DFT results

BaSiBi (space group Cmcm, no. 63) by r²SCAN → theoretical density 6.16 g cm⁻³, ΔE vs. competing phases 255 meV/atom, cohesion energy 3.47 eV/atom, DOS at the Fermi level 0.70 per eV per atom
Re4IrC (space group Pmm2, no. 25) by r²SCAN → theoretical density 20.21 g cm⁻³, ΔE vs. competing phases 61 meV/atom, cohesion energy 7.60 eV/atom, DOS at the Fermi level 0.53 per eV per atom
CaPtGa2O5 (space group P1, no. 1) by r²SCAN → theoretical density 6.71 g cm⁻³, ΔE vs. competing phases 133 meV/atom, cohesion energy 4.98 eV/atom
Sc2Au4ZnAl (space group Pmma, no. 51) by r²SCAN → theoretical density 11.05 g cm⁻³, ΔE vs. competing phases 2 meV/atom, cohesion energy 4.07 eV/atom, DOS at the Fermi level 0.23 per eV per atom
FeRh2Al3 (space group P4/mmm, no. 123) by r²SCAN → theoretical density 7.32 g cm⁻³, ΔE vs. competing phases 22 meV/atom, cohesion energy 5.22 eV/atom, DOS at the Fermi level 0.33 per eV per atom
beryllium nitride (space group P6_3/mmc, no. 194) by r²SCAN → theoretical density 2.70 g cm⁻³, ΔE vs. competing phases 31 meV/atom, cohesion energy 5.38 eV/atom [expt.: density = 2.71 g/cm³ (β, hexagonal, theoretical (X-ray) density)]
LaCu3O6 (space group P21/c) by r²SCAN → theoretical density 5.85 g cm⁻³, ΔE vs. competing phases 19 meV/atom, cohesion energy 4.70 eV/atom
ZrAg5As2 (space group P2_1/m, no. 11), ISPIN = 1 by r2SCAN+rVV10 → theoretical density 8.95 g cm⁻³, cohesion energy 3.77 eV/atom, DOS at the Fermi level 0.284 per eV per atom
TaO2(NO3) (space group Cmce, no. 64) by r2SCAN+rVV10 → theoretical density 5.18 g cm⁻³, ΔE vs. competing phases 26 meV/atom, cohesion energy 5.56 eV/atom
Ir2PdGe (space group Immm, no. 71) by r²SCAN → theoretical density 16.01 g cm⁻³, ΔE vs. competing phases 214 meV/atom, cohesion energy 5.62 eV/atom, DOS at the Fermi level 0.64 per eV per atom
BeB2O4 (space group I-42d, no. 122) by r²SCAN → theoretical density 3.42 g cm⁻³, ΔE vs. competing phases 124 meV/atom, cohesion energy 6.52 eV/atom
Sc2InN2 (space group P4/nmm, no. 129) by r²SCAN → theoretical density 5.37 g cm⁻³, ΔE vs. competing phases 17 meV/atom, cohesion energy 5.73 eV/atom, DOS at the Fermi level 0.11 per eV per atom
TmMnB4 (space group Pbam, no. 55) by r²SCAN → theoretical density 7.88 g cm⁻³, ΔE vs. competing phases -82 meV/atom, DOS at the Fermi level 0.28 per eV per atom
Ge2Se5 (space group I4/mcm, no. 140) by r2SCAN+rVV10 → theoretical density 5.11 g cm⁻³, ΔE vs. competing phases 195 meV/atom, cohesion energy 3.15 eV/atom, DOS at the Fermi level 0.01 per eV per atom
AlNbIrTe5 (space group C2/m, no. 12) by r2SCAN+rVV10 → theoretical density 6.98 g cm⁻³, ΔE vs. competing phases 178 meV/atom, cohesion energy 4.16 eV/atom, DOS at the Fermi level 0.15 per eV per atom
LaYMo2N6 (space group Pbca) by r²SCAN → theoretical density 5.41 g cm⁻³, ΔE vs. competing phases -36 meV/atom, cohesion energy 5.95 eV/atom